{"formula": "orthorhombic TaCo3B2", "sg": "#74", "xc": "r²SCAN", "DOS at EF with SOC [per eV per atom]": 0.48, "E_coh with spin-orbit coupling [eV/atom]": 6.01}
{"formula": "tetragonal Sr2Pd3PtAl4", "sg": "#115", "xc": "r²SCAN", "DOS at EF with SOC [per eV per atom]": 0.50}
{"formula": "HfPtAu", "sg": "P4/mmm", "xc": "r²SCAN", "DOS at EF with SOC [per eV per atom]": 0.34}
{"formula": "monoclinic NiAu5Ga4", "sg": "#12", "xc": "r²SCAN", "DOS at EF with SOC [per eV per atom]": 0.36}
{"formula": "Mg15In4Sn", "sg": "P4/mmm", "xc": "r²SCAN", "DOS at EF with SOC [per eV per atom]": 0.38}
{"formula": "tetragonal Mg2Au6Ga", "sg": "#136", "xc": "r²SCAN", "DOS at EF with SOC [per eV per atom]": 0.22}
{"formula": "tetragonal WFe2Ni9", "sg": "#123", "xc": "r²SCAN", "DOS at EF with SOC [per eV per atom]": 0.52, "E_coh with spin-orbit coupling [eV/atom]": 4.89}
{"formula": "tetragonal V4Cr3Ir", "sg": "#123", "xc": "r²SCAN", "DOS at EF with SOC [per eV per atom]": 0.34, "E_coh with spin-orbit coupling [eV/atom]": 4.67}
{"formula": "rhombohedral Mg2PtZn3", "sg": "#166", "xc": "r²SCAN", "DOS at EF with SOC [per eV per atom]": 0.26, "E_coh with spin-orbit coupling [eV/atom]": 2.64}
{"formula": "orthorhombic ZnGaSnSb3", "sg": "#44", "xc": "r2SCAN+rVV10", "DOS at EF with SOC [per eV per atom]": 0.005}
{"formula": "monoclinic Y4FeSb", "sg": "#15", "xc": "r²SCAN", "DOS at EF with SOC [per eV per atom]": 0.51}
{"formula": "Cr4VTe8", "sg": "P-3m1", "xc": "r2SCAN+rVV10", "DOS at EF with SOC [per eV per atom]": 0.32}
{"formula": "hexagonal Y3Ir2PdSn3", "sg": "#189", "xc": "r²SCAN", "DOS at EF with SOC [per eV per atom]": 0.39}
{"formula": "tetragonal Ba2Au4Ge3As", "sg": "#115", "xc": "r²SCAN", "DOS at EF with SOC [per eV per atom]": 0.45}
{"formula": "tetragonal Hf4GaAl", "sg": "#124", "xc": "r²SCAN", "DOS at EF with SOC [per eV per atom]": 0.89}
{"formula": "K2PuHfSe4", "sg": "P2/m", "xc": "r2SCAN+rVV10", "DOS at EF with SOC [per eV per atom]": 0.61}
{"formula": "monoclinic TiNbTe4", "sg": "#12", "xc": "r2SCAN+rVV10", "DOS at EF with SOC [per eV per atom]": 0.59}
{"formula": "cubic U3Au3Sn4", "sg": "#220", "xc": "r²SCAN", "DOS at EF with SOC [per eV per atom]": 0.69}
{"formula": "trigonal NiPtTe2", "sg": "#156", "xc": "r2SCAN+rVV10", "DOS at EF with SOC [per eV per atom]": 0.64}
{"formula": "hexagonal Y3Mg3NiPt2", "sg": "#189", "xc": "r²SCAN", "DOS at EF with SOC [per eV per atom]": 0.79, "E_coh with spin-orbit coupling [eV/atom]": 4.33}
{"formula": "cubic Pt2CuZn", "sg": "#225", "xc": "r²SCAN", "DOS at EF with SOC [per eV per atom]": 0.17, "E_coh with spin-orbit coupling [eV/atom]": 4.30}
{"formula": "monoclinic Ca2ReN3", "sg": "#15", "xc": "r²SCAN", "DOS at EF with SOC [per eV per atom]": 0.09}
{"formula": "orthorhombic KPdPu2S4", "sg": "#63", "xc": "r²SCAN", "DOS at EF with SOC [per eV per atom]": 0.79}
{"formula": "orthorhombic Nb14WFe", "sg": "#65", "xc": "r²SCAN", "DOS at EF with SOC [per eV per atom]": 1.13, "E_coh with spin-orbit coupling [eV/atom]": 6.30}
{"formula": "tetragonal BaAu3Sn", "sg": "#107", "xc": "r²SCAN", "DOS at EF with SOC [per eV per atom]": 0.44}
{"formula": "rhombohedral Sr2Au6ZnSi", "sg": "#166", "xc": "r²SCAN", "DOS at EF with SOC [per eV per atom]": 0.36}
{"formula": "orthorhombic Na2CaBiF8", "sg": "#47", "xc": "r²SCAN", "DOS at EF with SOC [per eV per atom]": 0.20}
{"formula": "hexagonal HfPdGe", "sg": "#189", "xc": "r²SCAN", "DOS at EF with SOC [per eV per atom]": 0.25}
{"formula": "monoclinic Ca2YHfSb4", "sg": "#10", "xc": "r2SCAN+rVV10", "DOS at EF with SOC [per eV per atom]": 0.28}
{"formula": "orthorhombic Pt3Ga2Bi", "sg": "#63", "xc": "r²SCAN", "DOS at EF with SOC [per eV per atom]": 0.39}
{"formula": "cubic double perovskite Ba2MgOsO6", "xc": "r²SCAN", "DOS at EF with SOC [per eV per atom]": 0.46}
{"formula": "La5Ni2Au2", "sg": "Cmce", "xc": "r²SCAN", "DOS at EF with SOC [per eV per atom]": 0.99}